First-principles data

DFT (LDA) run on hexagonal GaB5N6 (P-62m), -1.6% (11-20) biaxial strain finished: orientationally averaged effective hole mass (harmonic average) = 0.924 m_e
DFT-PBE run on rhombohedral LaYScAlO6 (R3), +1.6% (10-10) biaxial strain (remark: doubtful) finished: orientationally averaged effective hole mass (harmonic average) = 1.792 m_e
DFT (r2SCAN) run on CsGeBr3 (R3m), on the lattice of CsGeCl3 finished: orientationally averaged effective hole mass (harmonic average) = 0.034 m_e
vdW-DF2 run on orthorhombic ordered Cd0.25Zn0.75O (Amm2), +1% (001) biaxial strain finished: orientationally averaged effective hole mass (harmonic average) = 0.272 m_e
DFT-PBEsol run on rhombohedral ordered K0.5Li0.5TaO3 (R32) finished: orientationally averaged effective hole mass (harmonic average) = 1.937 m_e
DFT-PBE run on trigonal ScInYN3 (P-3m1), +0.75% (0001) biaxial strain finished: orientationally averaged effective hole mass (harmonic average) = 0.557 m_e, strain-induced change in total energy = 1.647 meV/atom, direction-averaged in-plane stress σ_ip (positive for tension) = 2.820 GPa
AM05 run on Cs2AgTaS4 (Fddd), +3% uniaxial strain along [100] finished: orientationally averaged effective hole mass (harmonic average) = 1.681 m_e, strain-induced change in total energy = 4.560 meV/atom, σ_uniaxial (tensile > 0) = 1.444 GPa
DFT (r2SCAN) run on tetragonal ordered Zr0.5Ti0.5CoSb (P-4m2) finished: orientationally averaged effective hole mass (harmonic average) = 1.123 m_e
DFT (r2SCAN) run on monoclinic ordered Sc0.8In0.2N (C2/m), +1% (001) biaxial strain finished: orientationally averaged effective hole mass (harmonic average) = 0.584 m_e, strain-induced change in total energy = 2.846 meV/atom, direction-averaged in-plane stress σ_ip (positive for tension) = 4.132 GPa
GFN1-xTB (tight binding) run on MoSeS (C2/m), +1% biaxial strain in the (100) plane (remark: doubtful: it relaxed to a cell whose proportions differ from the given one's by over 8%) finished: orientationally averaged effective hole mass (harmonic average) = 1.337 m_e, strain-induced change in total energy = 1.993 meV/atom, direction-averaged in-plane stress σ_ip (positive for tension) = 1.643 GPa
DFT-PBEsol run on rhombohedral Ba2HgIn2O6 (R-3m) (remark: doubtful) finished: orientationally averaged effective hole mass (harmonic average) = 1.219 m_e
PBE+D3 run on rhombohedral CdInAlO4 (R3m) (remark: doubtful: the differences between the cells may be largely numerical noise or rounding) finished: orientationally averaged effective hole mass (harmonic average) = 3.006 m_e